Simulation summary

Ga6S2OSe6 (space group Imm2) by HSE06 hybrid DFT => calculated smallest direct gap 2.744 eV
strontium bismuth oxide (SrBiO₃) (space group P2₁/c, no. 14), shear strain of +0.75% between the [100] and [010] directions by B3LYP => calculated smallest direct gap 2.672 eV